Calculated properties

We ran ωB97M-V//r2SCAN+rVV10 on (1,3-cyclohexadiene)(p-cymene)ruthenium adsorbed on a full inhibitor layer of acetic acid (bound by AcOH + OH* → C2H3O2* + H2O; 3.4 per nm²), less one molecule per cell, on amorphous SiO2 surface bearing 4.1 OH groups per nm² (surface cell area 1.45 nm²) (remark: not checked against measurements; one patch of a glass that a learned potential made; the slab has a lower form) and found that its molecular adsorption energy (negative if bound) is -1.03 eV.

We ran r2SCAN+rVV10 on (cyclopentadienyl)tris(dimethylamido)hafnium adsorbed on a full inhibitor layer of trimethylamine (bound by NMe3 → C3H8N* + ½ H2; 3.2 per nm²) on bare Ru(0001) (1.57 nm² cell) (remark: not checked against measurements) and found that its molecular adsorption energy (negative if bound) is -0.88 eV.

When tricarbonyl(cycloheptatriene)molybdenum adsorbed on a-Si3N4 slab terminated by NH2 (4.3 nm⁻²) and NH (4.3 nm⁻²) (surface cell area 1.16 nm²) is calculated with rev-vdW-DF2//r2SCAN+rVV10 (remark: not checked against measurements; one patch of a glass that a learned potential made; the slab has a lower form), the molecular adsorption energy (negative if bound) is -0.79 eV.

When (dimethylamino)trimethylsilane adsorbed on W(110) with a (2×1) overlayer of 0.5 ML O in threefold hollow sites (surface cell area 1.13 nm²) is calculated with rev-vdW-DF2//r2SCAN+rVV10 (remark: not checked against measurements), the molecular adsorption energy (negative if bound) is -0.71 eV.

When (dimethylamino)trimethylsilane adsorbed on TiN(111) with θ(O) = 1 at the next N sites and θ(H) = 1/3 on top of the O (surface cell area 0.93 nm²) is calculated with optB88-vdW//r2SCAN+rVV10 (remark: not checked against measurements), the molecular adsorption energy (negative if bound) is -1.33 eV.

When tricarbonyl(cycloheptatriene)molybdenum adsorbed on a full inhibitor layer of acetylacetone (enol) (bound by Hacac + OH* → C5H7O2* + H2O; 3.6 per nm²) on amorphous Al2O3 surface bearing 7.2 OH groups per nm² (surface cell area 1.11 nm²) is calculated with HSE06-D3(BJ)//r2SCAN+rVV10 (remark: not checked against measurements; one patch of a glass that a learned potential made; the slab has a lower form), the molecular adsorption energy (negative if bound) is -0.71 eV.

We ran optB88-vdW//r2SCAN+rVV10 on H2 adsorbed on a full inhibitor layer of methanesulfonic acid (bound by MeSO3H → CH3SO3* + ½ H2; 5.4 per nm²) on clean Cu(111) surface (surface cell area 1.48 nm²) (remark: r2SCAN+rVV10 missed its lab check on layers' densities and losses) and found that its molecular adsorption energy (negative if bound) is 0.14 eV.

When (cyclopentadienyl)tris(dimethylamido)hafnium adsorbed on a full inhibitor layer of bis(dimethylamino)dimethylsilane (bound by SiMe2(NMe2)2 + H* → SiC4H12N* + C2H7N; 1.7 per nm²), less one molecule per cell, on amorphous HfO2 surface bearing 6.7 OH groups per nm² (surface cell area 1.19 nm²) is calculated with rev-vdW-DF2//r2SCAN+rVV10 (remark: not checked against measurements; one patch of a glass that a learned potential made), the molecular adsorption energy (negative if bound) is -1.25 eV.